the gas-phase dissociation Zr(NCO)(NMe2)3 → Zr(NMe2)3 + NCO
functional: r2SCAN-D4//ωB97X-D3(BJ)
remark: not checked against measurements
D_0: 5.30 eV

gas-phase dissociation As(NEt2)2(OH) → As(NEt2)2 + OH
functional: PBE0-D3(BJ)//ωB97X-D3(BJ)
remark: not checked against measurements
D_0: 3.48 eV